DFT results

| Formula | Space group | System | Theory | Remark | Result |
|---|---|---|---|---|---|
| reaction Rh(MeCp)(chd)* → Rh(MeCp)* + chd* on Rh(111) precovered with 5.7 NH per nm² | - | 1.57 nm² cell, chd: 1,3-cyclohexadiene | rev-vdW-DF2 | this method missed its lab check on clean surfaces' barriers; DFT didn't follow the whole path | E$_a$ from the adsorbed reactant 1.45 eV; transition-state energy referenced to the vapour-phase reactant 0.60 eV |
| wurtzite AlN | P63mc | Sc on Al's site next to a vacancy of N, charge +3, atom: Al with 4 N at 1.82 to 2.14 Å and 3 Al at 2.61 to 2.62 Å, 2.7 Å from the defect | r²SCAN | - | net Bader charge on Al in the ground state 2.37 e; shift in the QTAIM atomic charge of Al from its value in the defect-free crystal -0.03 e |
| elementary step *SiHI$_3$ → *SiHI$_2$ + *I on tetragonal-phase MoSi$_2$(110) with mixed Mo/Si termination | - | - | optB88-vdW//rev-vdW-DF2 | not checked against measurements | reaction energy for separately adsorbed reactants and products -0.57 eV |
| NH adsorbed on (110)-oriented, Al/Co-terminated CoAl after prior adsorption of 6.6 Al(CH$_3$) per nm² | - | cell cross-section 0.91 nm^2 | r2SCAN+rVV10//rev-vdW-DF2 | the same calculation in rev-vdW-DF2 missed its lab check on clean surfaces; an adsorbed state may be short-lived; the slab's lower magnetic state isn't used | formation energy relative to NH$_3$(g) and H$_2$(g) 0.04 eV; change in adsorption energy relative to the clean surface (positive = weaker binding) 0.57 eV |
| (101) face of α-cristobalite (SiO$_2$) bearing 4.9 single silanols (≡Si–OH) per square nanometre | - | reaction O-Zr(NMe2)(OH)2* + H2O → O-Zr(OH)3* + HNMe2 (co-reactant's ligand exchange; following O-H* + Zr(NMe2)4 → O-Zr(NMe2)3* + HNMe2 and then O-Zr(NMe2)3* + H2O → O-Zr(NMe2)2(OH)* + HNMe2 and then O-Zr(NMe2)2(OH)* + H2O → O-Zr(NMe2)(OH)2* + HNMe2; the grafted Zr is bonded to one O and one OH of the surface), slab area 1.63 nm² per cell | HSE06-D3(BJ)//r2SCAN+rVV10 | not checked against measurements | adsorption energy prior to reaction (negative values indicate binding) -0.81 eV; E$_{rxn}$ (non-interacting reactants to non-interacting products) -0.49 eV; energy of the adsorbed products relative to the separated reactants, prior to desorption -1.46 eV; desorption energy of the gaseous byproduct 0.97 eV |
| the reaction cyclo[C(CH3)(NCH3)N(CH3)SiH]* → cyclo[C(CH3)(NCH3)N(CH3)Si]* + H* on Ni/Si-terminated NiSi(010) (axes b < a < c) | - | - | RPBE//rev-vdW-DF2 | not checked against measurements; a bond is so stretched that an adsorbate may be little more than its pieces | reaction energy for separately adsorbed reactants and products -0.23 eV |
| Ir/Os(0001) (single adatom, B step, triangular microfacet) | - | - | r2SCAN+rVV10 | this method missed its lab check on barriers | E$_d$ on the upper terrace (hop mechanism) 0.709 eV; diffusion barrier for hopping along the lower step edge 0.861 eV; activation energy for hopping down over the step edge, starting at the upper edge 0.235 eV; Ehrlich–Schwoebel barrier for hopping (step-descent saddle energy minus terrace saddle energy) -0.408 eV |
| an O vacancy near the interface of orthorhombic HfO2(100) on amorphous SiO2 | - | 3.0 Å into the orthorhombic HfO2 from interface 2, at a site bonded to 4 Hf | TASK | one site in one model; the same calculation in HSE06 missed its lab check | defect charge transition energy (0/-2) above the valence band edge of orthorhombic HfO$_2$ 4.89 eV |
| amorphous In-Zn oxide (In:Zn = 5:1) | - | 60 In atoms, defect-free, quenched sample 3 | HSE06 on r2SCAN geometries | such values missed their lab check, which had only other elements; a learned potential made the glass | average magnitude of the ¹¹⁵In quadrupole coupling constant C_Q over all In atoms 221 MHz; mean absolute ¹¹⁵In C_Q of the 28 InO5 sites 224 MHz; mean absolute ¹¹⁵In C_Q of the 30 InO6 sites 213 MHz |
| 4H-SiC | P63mc | Ru on Si's site, on the hexagonal site of Si, net spin 1 μB at charge +1 and 0 μB at charge 0 | HISS | such values missed their lab check | free-to-bound emission linewidth at 0 K (electron capture in charge state +1) 0.36 eV; PL band width W(0 K) for hole capture by the 0 state 0.36 eV |
| monoclinic ZrO2 | P21/c | Mg on Zr's site next to a vacancy of O, charge +1, spin 1/2, on the O site with 3 Zr at a mean 2.09 Å, about C1 symmetry, nucleus: Zr with 7 O at 2.03 to 2.27 Å, 2.21 Å from the atom with the most spin | HSE | this charge is never the stable one; the isotropic part lacks core polarization | b(⁹¹Zr) (axial hf coupling, A∥ = a + 2b) 0.44 MHz |
| amorphous InGaO_x (In/Ga = 1/5) | - | O atom (bonded to 3 Ga; 2.07 Å from the defect) at an O vacancy with two H 3.9 and 4.1 Å away (charge 0; as two H on metals; the missing O was bonded to 3 Ga; the metals nearest to the vacant site are Ga at 2.1 Å, Ga at 2.1 Å, Ga at 2.8 Å, Ga at 2.9 Å and Ga at 2.9 Å) | LAK on r2SCAN geometries | such values missed their lab check; a learned potential made the glass; includes a lasting rearrangement of the glass | ¹⁷O C_Q 5.41 MHz |
| pristine Ge(100) in the p(2×2) asymmetric-dimer structure | - | band of the Ge-Cl stretch of Cl bonded to Ge (one mode per cell) at the reacting site before the step MoO2Cl* → MoO2* + Cl* (earlier: MoO2Cl2 dissociates at its bond to Cl), supercell cross-section 1.3 nm² | rev-vdW-DF2 | not checked against measurements | integrated IR absorption intensity per cell, polarised along the surface normal 4.6 km/mol |
| aminated monoclinic HfO2(001), with 3.8 bridging NH2 and 3.8 bridging OH per nm² | - | F atom (bonded to B; accepting an H bond from N, accepting an H bond from O) of intact adsorbed BF3, coverage 0.95 per nm² | r2SCAN+rVV10 | the surface is metastable, as it has a lower form | F-B bond distance 1.42 Å; H···acceptor distance of the hydrogen bond accepted from O 1.67 Å; H···acceptor distance of the hydrogen bond accepted from N 2.08 Å; vertical distance above the highest heavy atom of the adsorbate-free surface 1.4 Å |
| tetragonal (P42/nmc) ZrO2 with Ce on 12.5% of the cation sites | - | clamped to the polar phase's (111) plane at 0% biaxial strain, in its own lowest orientation, one quasi-random Zr28Ce4O64 cell | r2SCAN+rVV10 | - | average Bader charge of Zr 2.69 e |
| amorphous InZnO_x (In/Zn = 1/5) | - | H atom (neighbours Zn at 1.67 Å (which has 3 O), Zn at 1.69 Å (3 O); nearest O at 2.57 and 2.61 Å) at an O vacancy holding one H (charge +1; as H on metal; the missing O was bonded to 4 Zn; nearest metals Zn at 1.9 Å, Zn at 2.0 Å, Zn at 2.2 Å, Zn at 2.3 Å and Zn at 2.7 Å) | r²SCAN | such values missed their lab check, which had only other elements; a learned potential made the glass | ²H C_Q 0.056 MHz; η$_Q$ 0.57 |
| single-electron reduction of the [WO$_2$F$_3$(H$_2$O)]⁻ anion to the [WOF$_3$(OH)$_2$]²⁻ dianion in aqueous solution | - | - | r2SCAN-D4/SMD//B3LYP-D4 with no outer waters and a literature proton hydration energy | the same calculation in ωB97M-V/SMD missed its lab check; the method's mean absolute error on like measurements is 0.26 V | standard reduction potential vs. SHE -1.36 V |
| a-InGaZnO$_4$ terminated by OH at an areal density of 6.9 nm⁻² | - | band of the O-H stretch of OH bonded to Ga (one mode per cell) at the reacting site after the step O-H* + AlMe3 → O-AlMe2* + CH4, supercell cross-section 1.2 nm² | GGA-PBEsol | not checked against measurements; one small patch, and a learned potential made the glass; the product may have lower forms; rough, from few k-points | IR intensity per cell summed over both in-plane directions 47 km/mol |
| CW | P$\bar{6}$m2 | Be$_\text{i}$ | optB86b-vdW on r2SCAN geometries | not checked against measurements | dissolution energy of Be, referenced to bulk Be 0.76 eV |
| interstitial N at the coincidence interface of Pnma NiSi(010) with Ta-terminated WC-type TaN(0001) | - | one solute per 1.42 nm² of interface, lattice-matched at 5:19 surface cells with a 7.4° twist, mismatch strain of 3.5% and -3% taken up by TaN | RPBE | not checked against measurements; an idealized interface, with no sites tried inside the TaN | segregation energy for the energetically preferred site, interstitial solute in bulk NiSi as reference (negative = stable segregation) -2.93 eV |
| 2H-MoSe$_2$ | P6$_3$/mmc | Pt$_\text{Mo}$ | HSE | a charge may not be stable | lowest stable net charge -2 e |
| wurtzite GaN | P63mc | Sc on Ga's site next to a vacancy of N, charge -1, spin 1, about Cs symmetry, nucleus: Ga with 3 N at 1.99 to 2.00 Å, 2.87 Å from the atom with the most spin | HSE | the ground state is unsure | ⁶⁹Ga quadrupole coupling constant 11.2 MHz; quadrupolar asymmetry parameter η$_Q$ 0.84; spin density integrated over the atom's Voronoi cell 0.273 electrons; local s-channel spin population (PAW-sphere projection) 0.073 electrons; l = 1 component of the spin population in the atom's PAW sphere 0.080 electrons; d-projected spin magnetization within the atom's PAW sphere 0.011 electrons |
| B_Si–H complex near the Si(001)/HfO$_2$ interface | - | 3.1 Å deep in Si, interface 1, top HfO$_2$/Si(001) interface | HSE | one site in one model; one charge is only metastable; the passivant doesn't stay bonded at the defect; this method missed its lab check | thermodynamic charge-state transition energy (-1/-2) from the top of the silicon valence band 1.50 eV |
| SiH$_3$N(CH$_3$)$_2$* → SiH$_2$N(CH$_3$)$_2$* + H* step on Si-terminated CoSi$_2$(111) at a CO precoverage of 3.6 nm⁻² | - | cell cross-section 1.12 nm^2 | optB88-vdW//rev-vdW-DF2 | the same calculation in rev-vdW-DF2 missed its lab check on clean surfaces' barriers; any barrier to entering the layer is left out | transition-state energy referenced to the vapour-phase reactant -0.40 eV |